Simulation summary

compound & space group & system & method & remark & result \\
\hline
CdI2-type hafnium disulfide & - & Zn$_\text{Hf}$ defect & DD-RSH-CAM & - & trap level E$_{t}$ − E$_{v}$ (0/−2) 0.65 eV; trap depth E$_{c}$ − E$_{t}$ (0/−2) 1.39 eV \\
monoclinic zirconia & - & F$_\text{O}$ defect, Wyckoff position 4e, coordinated by 3 Zr and 1 O at an average distance of 2.21 Å & DD-RSH-CAM & this method missed its lab check & trap level E$_{t}$ − E$_{v}$ (+1/0) 5.84 eV; trap depth E$_{c}$ − E$_{t}$ (+1/0) 0.45 eV \\
alpha-quartz SiO2 & P3221 & interstitial Ir, net spin 0 μB at charge -1 and 1 μB at charge -2, in a metastable form at charge -2 & hybrid DFT (HSE06) & - & trap level E$_{t}$ − E$_{v}$ (−1/−2) 7.79 eV; trap depth E$_{c}$ − E$_{t}$ (−1/−2) 0.04 eV \\
extra Ru atom in FSG dielectric (SiOF) (7% F) & - & averaged over the lowest-energy site in each cell & DFT (r2SCAN) & not checked against measurements; the glass is a bond-switching model; inside a band & trap level E$_{t}$ − E$_{v}$ (+3/+2) -1.23 eV \\
InAl$_{7}$N$_{8}$ & No. 8 & As$_\text{i}$ defect, ordered alloy & hybrid DFT (HSE06) & a lower state may be missing; the host's gap may be too narrow; this method missed its lab check & trap level E$_{t}$ − E$_{v}$ (+3/+1) 1.58 eV; trap depth E$_{c}$ − E$_{t}$ (+3/+1) 2.97 eV; trap level E$_{t}$ − E$_{v}$ (+1/0) 2.09 eV; trap depth E$_{c}$ − E$_{t}$ (+1/0) 2.46 eV \\
germanium atom replacing selenium in a free-standing InSe monolayer & - & - & dielectric-dependent range-separated hybrid r2SCAN & the defect holds the carrier little better than the perfect sheet does; a charge is only barely stable; such values missed their lab check & trap level E$_{t}$ − E$_{v}$ (+2/+1) 0.31 eV; trap depth E$_{c}$ − E$_{t}$ (+2/+1) 2.87 eV; ε(+2/+1) − E$_{vac}$ -6.63 eV \\
O$_{2}$-for-Se substitution in a free-standing octahedral (1T) SnSe$_{2}$ monolayer & - & - & dielectric-dependent range-separated hybrid r2SCAN & one charge is never the lowest in HSE06 (negative U); such values missed their lab check & trap level E$_{t}$ − E$_{v}$ (+1/0) 0.50 eV; trap depth E$_{c}$ − E$_{t}$ (+1/0) 1.86 eV; ε(+1/0) − E$_{vac}$ -6.54 eV \\
3C-silicon carbide & - & Fe$_\text{i}$ defect & hybrid DFT (HSE06) & a lower state may be missing; less sure for a partly filled d or f shell; this method missed its lab check & trap level E$_{t}$ − E$_{v}$ (+2/0) 1.39 eV; trap depth E$_{c}$ − E$_{t}$ (+2/0) 0.84 eV \\
o-hafnium oxide & No. 29 & Ti$_\text{Hf}$ defect & hybrid DFT (HSE06) & less sure for a partly filled d or f shell; the carriers may be the host's own; a charge may not be stable; the host's gap may be too narrow; this method missed its lab check & trap level E$_{t}$ − E$_{v}$ (+2/0) 0.93 eV; trap depth E$_{c}$ − E$_{t}$ (+2/0) 5.14 eV \\
alpha-alumina & - & P$_\text{O}$ defect & r2SCAN with HSE06 band edges & the host's gap may be too narrow; this method missed its lab check & trap level E$_{t}$ − E$_{v}$ (+1/0) 3.56 eV; trap depth E$_{c}$ − E$_{t}$ (+1/0) 4.55 eV; trap level E$_{t}$ − E$_{v}$ (0/−1) 4.60 eV; trap depth E$_{c}$ − E$_{t}$ (0/−1) 3.51 eV \\
IGZO & No. 10 & V$_\text{O}$–V$_\text{Zn}$ center, ordered cation sublattice, most stable configuration taken separately for each charge state & HSEsol & not checked against measurements & trap level E$_{t}$ − E$_{v}$ (+1/0) 0.47 eV; pressure coefficient of ε(+1/0) − E$_{V}$ -7 meV/GPa; ∂(E$_{CBM}$ − ε(+1/0))/∂P 29 meV/GPa \\
Ge on W's site in free-standing monolayer 2H-WSe2 & - & - & r2SCAN+rVV10 + SOC & such values missed their lab check & trap level E$_{t}$ − E$_{v}$ (+1/0) -0.20 eV; trap depth E$_{c}$ − E$_{t}$ (+1/0) 1.61 eV; ε(+1/0) − E$_{vac}$ -5.29 eV; trap level E$_{t}$ − E$_{v}$ (0/−1) 0.69 eV; trap depth E$_{c}$ − E$_{t}$ (0/−1) 0.72 eV; ε(0/-1) − E$_{vac}$ -4.40 eV \\
diamond (carbon) & - & Cu$_\text{C}$ defect & r2SCAN with HSE06 band edges & less sure for a partly filled d or f shell; a charge may not be stable; the host's gap may be too narrow; this method missed its lab check & trap level E$_{t}$ − E$_{v}$ (+2/+1) 0.28 eV; trap depth E$_{c}$ − E$_{t}$ (+2/+1) 5.01 eV \\
Ru dissolved interstitially in low-k organosilicate glass (SiCOH) with two CH3 groups for every three Si & - & averaged over the lowest-energy site in each cell & r2SCAN+rVV10 on r2SCAN geometries & not checked against measurements; the glass is a bond-switching model & trap level E$_{t}$ − E$_{v}$ (+2/+1) 1.01 eV; trap level E$_{t}$ − E$_{v}$ (+1/0) 2.47 eV; trap level E$_{t}$ − E$_{v}$ (0/−1) 4.78 eV \\
cubic yttrium oxide & No. 206 & V$_\text{O}$–V$_\text{Y}$ center, lowest-energy configuration for each charge state & hybrid DFT (HSE06) & not checked against measurements & trap level E$_{t}$ − E$_{v}$ (−2/−3) 5.43 eV; pressure coefficient of ε(-2/-3) − E$_{V}$ 24 meV/GPa; ∂(E$_{CBM}$ − ε(-2/-3))/∂P 5 meV/GPa \\
GeSi$_{3}$ & No. 115 & S$_\text{Ge}$ defect, ordered alloy & r2SCAN with HSE06 band edges & may be too deep; only probably shallow; this method missed its lab check & trap level E$_{t}$ − E$_{v}$ (+1/0) 0.84 eV; trap depth E$_{c}$ − E$_{t}$ (+1/0) 0.08 eV \\
3R-MoS2 & R3m & interstitial Fe & G₀W₀@r2SCAN + r2SCAN+rVV10 relaxation energies & a lower state may be missing; less sure for a partly filled d or f shell; a charge may not be stable; not converged with the cell's size; not checked against measurements & trap level E$_{t}$ − E$_{v}$ (−1/−2) 1.38 eV \\
zinc-blende GaSb & F-43m & interstitial Cl & hybrid DFT (HSE06) & an unsure finite-size correction; a lower state may be missing; not converged with the cell's size; spin-orbit coupling matters here, and is left out; this method missed its lab check & trap level E$_{t}$ − E$_{v}$ (+1/−1) 0.44 eV; trap depth E$_{c}$ − E$_{t}$ (+1/−1) 0.44 eV \\
Sc_Mo in free-standing monolayer 2H-MoSe$_{2}$ & - & - & dielectric-dependent range-separated hybrid r2SCAN & such values missed their lab check & trap level E$_{t}$ − E$_{v}$ (−1/−2) 2.03 eV; trap depth E$_{c}$ − E$_{t}$ (−1/−2) 0.41 eV; ε(-1/-2) − E$_{vac}$ -3.96 eV \\
zinc-blende InP & F-43m & Ge on In's site & r2SCAN+rVV10 with HSE06 band edges + a hydrogenic model with r2SCAN's band mass & this method missed its lab check & trap level E$_{t}$ − E$_{v}$ (+1/0) 1.41 eV; trap depth E$_{c}$ − E$_{t}$ (+1/0) 0.01 eV \\
beta-silicon nitride & No. 176 & P$_\text{Si}$ defect, N↑ − N↓ equivalent to 1 μB at q = 0 and 0 μB at q = -1, higher-lying local minimum at q = 0 & hybrid DFT (HSE06) & one charge is never the lowest (negative U); it has rearranged away from the named sites & trap level E$_{t}$ − E$_{v}$ (0/−1) 3.25 eV; trap depth E$_{c}$ − E$_{t}$ (0/−1) 2.52 eV \\
additional molybdenum atom in the amorphous Zn$_{2}$SiO$_{4}$ matrix & - & averaged over the lowest-energy site in each cell & DD-PBE0 on r2SCAN geometries & not checked against measurements; a learned potential made the glass; charge or spin leaves the guest in some cells; an electronic state is unsure & trap level E$_{t}$ − E$_{v}$ (+1/0) 4.71 eV \\
Hf_W with adjacent adsorbed H in monolayer 2H-WS$_{2}$ without substrate & - & - & hybrid DFT (HSE06) & depends on the cell's size; the same atoms are lower as another defect; such values missed their lab check & trap level E$_{t}$ − E$_{v}$ (+1/0) -0.15 eV; trap depth E$_{c}$ − E$_{t}$ (+1/0) 2.51 eV; ε(+1/0) − E$_{vac}$ -6.26 eV \\
free-standing puckered SnS ML with Sb at one Sn site & - & - & r2SCAN+rVV10 & an unsure charge correction; such values missed their lab check & trap level E$_{t}$ − E$_{v}$ (−1/−2) 2.31 eV; trap depth E$_{c}$ − E$_{t}$ (−1/−2) -0.44 eV; ε(-1/-2) − E$_{vac}$ -2.65 eV \\